Calculated properties

Ta2N (space group P-31m), Br trapped at a vacancy of N, the lowest of the inequivalent N sites, Br next to 6 Ta and 3 N
functional: DFT (r2SCAN)
minimum Br-Ta distance: 2.43 Å
minimum Br-N distance: 3.11 Å
Br offset from the closest perfect-lattice N position (a vacancy): 0.00 Å